Calculated properties

optB88-vdW//rev-vdW-DF2 run on elementary step *C6H6 → *cyclo[CCHCHCHCHCH] + *H on the Rh(211) facet (remark: not checked against measurements) finished: surface reaction energy ΔE, each adsorbate in its own cell = 0.37 eV
optB88-vdW//rev-vdW-DF2 run on reaction Al(N(CH3)2)2(MeCp)* → Al(N(CH3)2)2* + (MeCp)* on Al/Sc-terminated Al3Sc(111) (remark: this method puts whole depositions too far uphill) finished: surface reaction energy ΔE, each adsorbate in its own cell = -0.72 eV
RPBE//rev-vdW-DF2 run on Mo(OH)F4* → MoOF4* + H* on Mo(110) (remark: this method puts whole depositions too far uphill) finished: surface reaction energy ΔE, each adsorbate in its own cell = -0.66 eV
optB88-vdW//rev-vdW-DF2 run on SiBr3Cl(ads) → SiBr3(ads) + Cl(ads) on Si-terminated TaSi2(10-12) (remark: not checked against measurements) finished: surface reaction energy ΔE, each adsorbate in its own cell = -1.11 eV
RPBE//rev-vdW-DF2 run on step in which adsorbed Al(C2H5)3 and adsorbed RhF6 react to give adsorbed Al(C2H5)3F and adsorbed RhF5 on Al/Rh-terminated RhAl(110) (remark: this method puts whole depositions too far uphill; a bond is so stretched that an adsorbate may be little more than its pieces) finished: surface reaction energy ΔE, each adsorbate in its own cell = -3.38 eV
r2SCAN+rVV10 run on bare Cu(100), etch step Cl2(g) → 2 Cl (each on 4 Cu) (Cl2 breaking its Cl-Cl bond), 1.01 nm² cell (remark: not checked against measurements) finished: reaction energy from the separated reactants to the product = -5.07 eV
optB88-vdW//r2SCAN+rVV10 run on Si(100)-(2×1):H with one H per dimer atom, reaction EtOH → OEt* + H* (by O-H scission, opening one of the surface's Si-Si bonds; EtOH = ethanol), supercell area of 1.18 nm² (remark: not checked against measurements) finished: reaction energy with the products still adsorbed, referenced to the separated reactants = -1.07 eV
RPBE//rev-vdW-DF2 run on the reaction SiHOC(CH3)(CHC(CH3)(O))* → SiOC(CH3)(CHC(CH3)(O))* + H* on Ir(211) (remark: not checked against measurements) finished: surface reaction energy ΔE, each adsorbate in its own cell = -0.98 eV
RPBE//rev-vdW-DF2 run on the reaction Ni(dmap)2* → Ni(CH3N(CH3)CH2C(CH3)O)(dmap)* + H* on Al/Ni-terminated NiAl(110), dmap: 1-dimethylamino-2-propoxide (remark: this method puts whole depositions too far uphill) finished: surface reaction energy ΔE, each adsorbate in its own cell = 0.15 eV
r2SCAN+rVV10 run on amorphous SiO2 surface bearing 4.1 OH groups per nm², reaction O-H* + HfCp(NMe2)3 → O-Hf(C5H5)(NMe2)2* + HNMe2 (HfCp(NMe2)3 = (cyclopentadienyl)tris(dimethylamido)hafnium) at a full inhibitor layer of acetic acid (bound by AcOH + OH* → C2H3O2* + H2O; 3.4 per nm²), less one molecule per cell,, supercell area of 1.45 nm² (remark: not checked against measurements; one patch of a glass that a learned potential made; the slab has a lower form) finished: reaction energy with the products still adsorbed, referenced to the separated reactants = -1.64 eV, E(separated products) − E(separated reactants) = -1.20 eV
RPBE//rev-vdW-DF2 run on SiH2I2* ⟶ SiH2I* + I* dissociation on the mixed Ru/Si-terminated (110) facet of RuSi (CsCl type) (remark: not checked against measurements) finished: surface reaction energy ΔE, each adsorbate in its own cell = -0.48 eV
r2SCAN+rVV10 run on amorphous Al2O3 with 7.2 OH per nm², reaction [CH3S]* + Mo(CO)6 → [CH3S]Mo(CO)5* + CO at a full inhibitor layer of methanethiol (bound by MeSH + OH* → CH3S* + H2O; 4.5 per nm²), less one molecule per cell,, 1.11 nm² cell (remark: not checked against measurements; one patch of a glass that a learned potential made; the slab has a lower form) finished: reaction energy with the products still adsorbed, referenced to the separated reactants = -0.27 eV, E(separated products) − E(separated reactants) = -0.11 eV
RPBE//rev-vdW-DF2 run on reaction Ni(acac)2* → Ni(CH3C(O)CHC(CH2)O)(acac)* + H* on Si-terminated NiSi2(111), acac: acetylacetonate (remark: this method puts whole depositions too far uphill) finished: surface reaction energy ΔE, each adsorbate in its own cell = -0.60 eV
r2SCAN+rVV10 run on Si36N22C28H54 model of a-SiCN:H at 39 at% H, reaction Si-N + H2 → Si-H + H-N of one molecule with one Si-N bond, for one typical Si–N bond of length 1.77 Å, Si bound to 1 N and 3 C, departing N bound to 3 Si, Si–N–Si angles of 113° and 119° to this bond (remark: this method missed its lab check on reaction energies; the glass is a bond-switching model) finished: energy of reaction from the separated gas molecule and glass, negative when energetically favored = 1.23 eV
RPBE//rev-vdW-DF2 run on CCHCH2CC* → CCHCHCC* + H* on Ru(0001) (remark: not checked against measurements) finished: surface reaction energy ΔE, each adsorbate in its own cell = -0.05 eV
rev-vdW-DF2 run on decomposition of adsorbed SiCl2SiCl3 to adsorbed SiCl3 and adsorbed SiCl2 on Co/Si-terminated CoSi(100) (remark: not checked against measurements; an adsorbate has partly split) finished: surface reaction energy ΔE, each adsorbate in its own cell = -0.27 eV
optB88-vdW//rev-vdW-DF2 run on W(CH3)2* + H* → W(CH3)* + CH4* on W(110) (remark: this method puts whole depositions too far uphill) finished: surface reaction energy ΔE, each adsorbate in its own cell = 0.98 eV
HSE06-D3(BJ)//r2SCAN+rVV10 run on 5-coordinate surface site on α-AlF3(01-12), ligand transfer F* + SiHCl(CH3)2 → Cl* + SiHF(CH3)2, which hands Cl to a top Al atom (originally bonded to 5 F), cell area 1.92 nm² (remark: not checked against measurements; the ligand ends on another atom) finished: energy of reaction between the separated reactants and the separated products = -0.05 eV, ΔE_des of the gaseous product = 0.80 eV
optB88-vdW//rev-vdW-DF2 run on reaction Ti(NH2)(Cp)* → Ti(NH2)* + (Cp)* on N/Ti-terminated TiN(100) (remark: this method puts whole depositions too far uphill) finished: surface reaction energy ΔE, each adsorbate in its own cell = 1.95 eV
rev-vdW-DF2 on r2SCAN+rVV10 geometries run on bridged organosilica glass (SiCOH) with 25% CH2 and 75% O bridges (simulated as Si32C16O48H32), reaction Si-O + HF → Si-F + H-O of one molecule with one Si-O bond, representative scissile bond of 1.63 Å, attacked Si center 4-fold coordinated by O, departing O 2-fold by Si with a bond angle of 128° (remark: the same calculation in r2SCAN+rVV10 missed its lab check on reaction energies; the glass is a bond-switching model) finished: energy of reaction from the separated gas molecule and glass, negative when energetically favored = 0.40 eV
rev-vdW-DF2 run on NiSi(010) surface step SiClF3(ad) → SiClF2(ad) + F(ad) (Ni/Si-terminated, cell edges b < a < c) (remark: not checked against measurements) finished: surface reaction energy ΔE, each adsorbate in its own cell = -0.86 eV
r2SCAN+rVV10 run on hydroxylated anatase TiO2(001), OH_t density = 4.7 nm⁻² (t = terminal), reaction O-H* + Hf(NMe2)4 → O-Hf(NMe2)3* + HNMe2 (first ligand exchange), surface supercell of 1.28 nm² (remark: not checked against measurements; charge probably enters the slab's conduction band, so it's sensitive to the k-mesh and method) finished: reaction energy at the most stable site found, from separated reactants to separated products = -1.86 eV
rev-vdW-DF2 on r2SCAN+rVV10 geometries run on a-SiOCN containing 11 at.% H (Si40O40N18C10H14 cell), reaction Si-C + H2O → Si-OH + H-C of one molecule with one Si-C bond, a single 1.98 Å bond, picked for its low TS energy, between the attacked Si (bound to 3 O, 1 C) and the leaving C (bound to 2 H, 2 Si, angles to the bond 101°, 102°, 140°) (remark: the same calculation in r2SCAN+rVV10 missed its lab check on reaction energies; the glass is a bond-switching model) finished: energy of reaction from the separated gas molecule and glass, negative when energetically favored = -2.58 eV
ωB97M-V//r2SCAN+rVV10 run on AlN(0001), with NH2 on three in four of the top Al atoms and NH3 on the rest, reaction N-H* + MoO2Br2 → N-MoO2Br* + HBr, 1.00 nm² cell (remark: not checked against measurements; the polar slab has an unscreened field) finished: E(separated products) − E(separated reactants) = 0.23 eV
optB88-vdW//rev-vdW-DF2 run on the reaction SiH2I2* → SiHI2* + H* on Si-terminated HfSi(210) (axes b < c < a) (remark: not checked against measurements; an adsorbate has partly split) finished: surface reaction energy ΔE, each adsorbate in its own cell = -0.51 eV
rev-vdW-DF2 run on HI* + O* → OH* + I* on an Al-terminated Al3Ti(110) slab (remark: not checked against measurements) finished: surface reaction energy ΔE, each adsorbate in its own cell = -0.71 eV
rev-vdW-DF2 on r2SCAN+rVV10 geometries run on amorphous SiO_x (x = 1.5) in a supercell of composition Si44O66, reaction Si-Si + NH3 → Si-NH2 + H-Si of one molecule with one Si-Si bond, mean value for 3 representative bonds (remark: the same calculation in r2SCAN+rVV10 missed its lab check on reaction energies; the glass is a bond-switching model; many such bonds gave no path) finished: energy of reaction from the separated gas molecule and glass, negative when energetically favored = 0.52 eV
r2SCAN+rVV10//rev-vdW-DF2 run on the reaction SiF3N(CH3)2* → SiF2N(CH3)2* + F* on Si-terminated tetragonal WSi2(112) (remark: not checked against measurements) finished: surface reaction energy ΔE, each adsorbate in its own cell = -1.28 eV
optB88-vdW//rev-vdW-DF2 run on bond scission of adsorbed CHCHCC that gives C2H2* and C2* on the Si-terminated (111) surface of CoSi2 (remark: not checked against measurements) finished: surface reaction energy ΔE, each adsorbate in its own cell = 0.11 eV
rev-vdW-DF2//r2SCAN+rVV10 run on hydroxylated m-HfO2(-111) with 2.3 terminal and 2.3 bridging OH groups per nm², reaction O-H* + O-Hf(MeCp)2(OMe)* → (O)2Hf(MeCp)2* + MeOH (later ligand exchange; following O-H* + Hf(MeCp)2Me(OMe) → O-Hf(MeCp)2(OMe)* + CH4; the grafted Hf is bonded to one O of the surface), surface supercell of 1.31 nm² (remark: not checked against measurements; other bonds change too) finished: reaction energy including product desorption = 1.80 eV, reaction energy ΔE before by-product desorption, products adsorbed = 1.29 eV, energy of desorption of the gaseous product = 0.51 eV
RPBE//rev-vdW-DF2 run on the reaction CH3C(N)NC* → CH3CN* + CN* on Al/Co-terminated CoAl(110) (remark: not checked against measurements; the program warned about an electronic state) finished: surface reaction energy ΔE, each adsorbate in its own cell = -0.17 eV
r2SCAN on r2SCAN+rVV10 geometries run on amorphous SiO2 with one OH group to six Si (modelled as Si36O75H6), reaction Si-OH + H2 → Si-H + H2O of one molecule with one Si-OH bond, mean over 3 typical bonds (remark: the same calculation in r2SCAN+rVV10 missed its lab check on reaction energies; the glass is a bond-switching model) finished: reaction energy (relative to the gas-phase molecule and pristine glass, by-product in the gas phase, negative if exothermic) = 1.12 eV